{"compound": "Ba3Ta2O7", "space_group": "I4/mmm", "method": "DFT (r2SCAN)", "Ba 5d contribution to N(EF) in states per eV per Ba atom": 0.13, "Ta 5d contribution to N(EF) in states per eV per Ta atom": 0.99, "O 2p contribution to N(EF) in states per eV per O atom": 0.044}
{"compound": "Ge1 Mn1 Ru1 Ti1", "space_group": "#119", "method": "DFT (r2SCAN)", "Ti 3d contribution to N(EF) in states per eV per Ti atom": 0.37, "Mn 3d contribution to N(EF) in states per eV per Mn atom": 0.47, "Ru 4d contribution to N(EF) in states per eV per Ru atom": 0.20, "Ge 4s contribution to N(EF) in states per eV per Ge atom": 0.011, "Ge 4p contribution to N(EF) in states per eV per Ge atom": 0.043}